Computed values

tetragonal intermetallic VIr3 (#139) by PET-MAD-S 1.6 (machine-learned potential) => ΔHf -0.43 eV per atom
monoclinic BiSb3Te6 (#8), sheet, 1 layer thick by PBE+D3(BJ) => ΔHf 0.11 eV per atom
InAl2N3 (P3m1) by PBE => ΔHf -0.75 eV per atom
hexagonal tantalum niobium nitride Ta2NbN3 (#190) by PET-OMat-S (machine-learned potential) => ΔHf -1.14 eV per atom
Al4In2P2As3Sb (Cm) by PBEsol => ΔHf -0.31 eV per atom
PtS2SeSnTe, sheet by PBEsol => ΔHf -0.31 eV per atom
Pd2Pt2Cd8MgZn3 (Fmm2) by PBE => ΔHf -0.22 eV per atom
rhombohedral As4Ga5Sb (#160) by AM05 (remark: doubtful: it includes the strain energy of another functional's geometry) => ΔHf -0.28 eV per atom
orthorhombic hafnium zirconium titanium oxide HfZrTi2O8 (#47) by r2SCAN => ΔHf -3.53 eV per atom
Fe2PdPt5 (Fmmm) by PBE => ΔHf -0.16 eV per atom
AlCu (P4/mmm) by PET-OMat-S (machine-learned potential) => ΔHf -0.06 eV per atom; vs observed: AlCu (η2, C2/m): formation enthalpy = -39.9 kJ/mol
YAgSi (P-62m) by PET-MAD-S 1.6 (machine-learned potential) => ΔHf -0.65 eV per atom
cubic intermetallic Ag4Li3Zn (#229) by PBEsol => ΔHf -0.18 eV per atom
monoclinic C5HfNNb3Ti2 (#8) by PBEsol => ΔHf -0.95 eV per atom
trigonal CaMg4O24PbS6 (#147) by LDA (remark: doubtful: it includes the strain energy of another functional's geometry) => ΔHf -2.21 eV per atom
trigonal indium aluminum arsenide InAl5As6 (#164) by PBE => ΔHf -0.19 eV per atom